Computed values

At the harmonic transition-state theory on r2SCAN+rVV10//rev-vdW-DF2 level, the reaction SiO* → O* + Si* on Si-terminated hexagonal MoSi2(10-11) (remark: the same calculation in rev-vdW-DF2 missed its lab check on barriers) shows a 200 °C forward rate constant, log10(k/s⁻¹) of 6.9, a 300 °C forward rate constant, log10(k/s⁻¹) of 7.9, a 400 °C forward rate constant, log10(k/s⁻¹) of 8.6, a log10 of the reverse rate coefficient in s⁻¹ per surface site at 300 °C, for unit coverages of the reacting species of 4.6 and a log10 of the reactive sticking coefficient at 300 °C of 0.0.
At the harmonic transition-state theory on rev-vdW-DF2 level, the reaction SiN* → N* + Si* on Rh(211) (remark: this method missed its lab check on barriers) shows a 200 °C forward rate constant, log10(k/s⁻¹) of 5.0, a 300 °C forward rate constant, log10(k/s⁻¹) of 6.4, a 400 °C forward rate constant, log10(k/s⁻¹) of 7.4 and a log10 of the reverse rate coefficient in s⁻¹ per surface site at 300 °C, for unit coverages of the reacting species of 1.1.
At the harmonic transition-state theory on r2SCAN+rVV10//rev-vdW-DF2 level, the surface reaction SiHN(CH3)2_ads → N(CH3)2_ads + SiH_ads over Mo(321) (remark: the same calculation in rev-vdW-DF2 missed its lab check on barriers; further bonds break past the saddle) shows a 200 °C forward rate constant, log10(k/s⁻¹) of 9.4, a 300 °C forward rate constant, log10(k/s⁻¹) of 10.1, a 400 °C forward rate constant, log10(k/s⁻¹) of 10.5 and a log10 of the reverse rate coefficient in s⁻¹ per surface site at 300 °C, for unit coverages of the reacting species of 2.6.
At the harmonic transition-state theory on RPBE//rev-vdW-DF2 level, the reaction Ti(N(CH3)2)3(Cp)* → Ti(CH3NCH2)(N(CH3)2)2(Cp)* + H* on Al-terminated γ-TiAl(110) (remark: the reactant is unbound in this method, so this means little) shows a 200 °C forward rate constant, log10(k/s⁻¹) of -1.7, a 300 °C forward rate constant, log10(k/s⁻¹) of 0.8 and a 400 °C forward rate constant, log10(k/s⁻¹) of 2.5.
According to harmonic transition-state theory on RPBE//rev-vdW-DF2, the reaction Ir(cod)(Cp)* + O* → Ir(cyclo[CCHCHCHCH])(cod)* + OH* on Ir(111) (cod: 1,5-cyclooctadiene) (remark: a lower path, on which other bonds change too, may exist; only an estimate, as no saddle converged) has a log10 of the forward reaction rate per site in s⁻¹ at unit coverages and 200 °C of 7.1, a log10 of the forward reaction rate per site in s⁻¹ at unit coverages and 300 °C of 8.2, a log10 of the forward reaction rate per site in s⁻¹ at unit coverages and 400 °C of 8.9 and a log10 of the reverse rate coefficient in s⁻¹ per surface site at 300 °C, for unit coverages of the reacting species of -5.0.
According to harmonic transition-state theory on r2SCAN+rVV10//rev-vdW-DF2, the reaction Ru(CH2CHCHCH)(PhEt)* → Ru(PhEt)* + CH2CHCHCH* on Ru(10-11) (PhEt: ethylbenzene) (remark: the same calculation in rev-vdW-DF2 missed its lab check on barriers; the saddle has no imaginary mode on a rigid slab; the barrier may be too low, as DFT didn't follow the whole path) has a 200 °C forward rate constant, log10(k/s⁻¹) of 10.3, a 300 °C forward rate constant, log10(k/s⁻¹) of 10.8, a 400 °C forward rate constant, log10(k/s⁻¹) of 11.1 and a log10 of the reverse rate coefficient in s⁻¹ per surface site at 300 °C, for unit coverages of the reacting species of 7.4.
According to harmonic transition-state theory on rev-vdW-DF2, the reaction SiClF* → SiCl* + F* on Si-terminated Mo3Si(110) (remark: this method missed its lab check on barriers) has a 200 °C forward rate constant, log10(k/s⁻¹) of 5.6, a 300 °C forward rate constant, log10(k/s⁻¹) of 6.8, a 400 °C forward rate constant, log10(k/s⁻¹) of 7.7 and a log10 of the reverse rate coefficient in s⁻¹ per surface site at 300 °C, for unit coverages of the reacting species of 7.6.
According to harmonic transition-state theory on r2SCAN+rVV10//rev-vdW-DF2, SiHCl3* → SiHCl2* + Cl* on W(110) (remark: the same calculation in rev-vdW-DF2 missed its lab check on barriers; it probably has a faster way to split; the saddle is mainly another motion than the bond's breaking) has a 200 °C forward rate constant, log10(k/s⁻¹) of 11.5, a 300 °C forward rate constant, log10(k/s⁻¹) of 11.7, a 400 °C forward rate constant, log10(k/s⁻¹) of 11.8, a log10 of the reverse rate coefficient in s⁻¹ per surface site at 300 °C, for unit coverages of the reacting species of -14.7 and a log10 of the reactive sticking coefficient at 300 °C of 0.0.
At the harmonic transition-state theory on RPBE//rev-vdW-DF2 level, CH2C* → CHC* + H* on Al/Sc-terminated Al3Sc(111) shows a 200 °C forward rate constant, log10(k/s⁻¹) of 2.6, a 300 °C forward rate constant, log10(k/s⁻¹) of 4.4, a 400 °C forward rate constant, log10(k/s⁻¹) of 5.7 and a log10 of the reverse rate coefficient in s⁻¹ per surface site at 300 °C, for unit coverages of the reacting species of 7.8.
At the harmonic transition-state theory on r2SCAN+rVV10//rev-vdW-DF2 level, Al(C2H5)2F* → Al(C2H5)F* + C2H5* on Al/Ir-terminated IrAl(110) (remark: the same calculation in rev-vdW-DF2 missed its lab check on barriers) shows a 200 °C forward rate constant, log10(k/s⁻¹) of 11.2, a 300 °C forward rate constant, log10(k/s⁻¹) of 11.5, a 400 °C forward rate constant, log10(k/s⁻¹) of 11.7, a log10 of the reverse rate coefficient in s⁻¹ per surface site at 300 °C, for unit coverages of the reacting species of 8.4 and a log10 of the reactive sticking coefficient at 300 °C of 0.0.
According to harmonic transition-state theory on rev-vdW-DF2, CH2CHCHC* → CHCHCHC* + H* on Al/Rh-terminated RhAl(110) (remark: this method missed its lab check on barriers) has a 200 °C forward rate constant, log10(k/s⁻¹) of 7.0, a 300 °C forward rate constant, log10(k/s⁻¹) of 8.1, a 400 °C forward rate constant, log10(k/s⁻¹) of 8.9 and a log10 of the reverse rate coefficient in s⁻¹ per surface site at 300 °C, for unit coverages of the reacting species of 6.8.
At the harmonic transition-state theory on rev-vdW-DF2 level, the reaction Mo(N(CH3)2)2(NH3)* → Mo(HN(CH3)2)(N(CH3)2)(NH2)* on Mo/N-terminated β-Mo2N(001) (remark: this method missed its lab check on barriers; close to its periodic image, so may depend on the cell's size; further bonds break past the saddle) shows a 200 °C forward rate constant, log10(k/s⁻¹) of 0.5, a 300 °C forward rate constant, log10(k/s⁻¹) of 2.6, a 400 °C forward rate constant, log10(k/s⁻¹) of 4.1 and a log₁₀ of the backward rate constant k_b (s⁻¹) at 300 °C of 2.7.
At the harmonic transition-state theory on RPBE//rev-vdW-DF2 level, the reaction NH3* + Cl* → NH2* + HCl* on Si-terminated TaSi2(10-12) shows a log10 of the forward reaction rate per site in s⁻¹ at unit coverages and 200 °C of 2.5, a log10 of the forward reaction rate per site in s⁻¹ at unit coverages and 300 °C of 4.4, a log10 of the forward reaction rate per site in s⁻¹ at unit coverages and 400 °C of 5.8 and a log10 of the reverse rate coefficient in s⁻¹ per surface site at 300 °C, for unit coverages of the reacting species of 7.7.
According to harmonic transition-state theory on optB88-vdW//rev-vdW-DF2, C2H4* dissociation into CH2CH* and H* on the Si-terminated C49-TiSi2(021) surface (a < c < b) (remark: the same calculation in rev-vdW-DF2 missed its lab check on barriers) has a 200 °C forward rate constant, log10(k/s⁻¹) of 4.8, a 300 °C forward rate constant, log10(k/s⁻¹) of 6.2, a 400 °C forward rate constant, log10(k/s⁻¹) of 7.2, a log10 of the reverse rate coefficient in s⁻¹ per surface site at 300 °C, for unit coverages of the reacting species of 4.7 and a log10 of the reactive sticking coefficient at 300 °C of -1.2.
According to harmonic transition-state theory on r2SCAN+rVV10//rev-vdW-DF2, cyclo[C(CH2CH3)CH2CH2CH2CH2]* → cyclo[C(CH2CH3)CH2CH2CH2CH]* + H* on Al/Ni-terminated NiAl(110) (remark: the same calculation in rev-vdW-DF2 missed its lab check on barriers) has a 200 °C forward rate constant, log10(k/s⁻¹) of 13.0, a 300 °C forward rate constant, log10(k/s⁻¹) of 13.1, a 400 °C forward rate constant, log10(k/s⁻¹) of 13.1 and a log10 of the reverse rate coefficient in s⁻¹ per surface site at 300 °C, for unit coverages of the reacting species of 6.5.
According to harmonic transition-state theory on rev-vdW-DF2, the reaction Al(CH3CH(CH2)CH3)2(CH3)* → Al(CH3CH(CH2)CH3)2* + CH3* on Al-terminated Al3Ti(110) (remark: this method missed its lab check on barriers; no saddle, as the path falls straight to the products; further bonds break past the saddle) has a 200 °C forward rate constant, log10(k/s⁻¹) of 12.4, a 300 °C forward rate constant, log10(k/s⁻¹) of 12.4, a 400 °C forward rate constant, log10(k/s⁻¹) of 12.4, a log10 of the reverse rate coefficient in s⁻¹ per surface site at 300 °C, for unit coverages of the reacting species of 8.6 and a log10 of the reactive sticking coefficient at 300 °C of 0.0.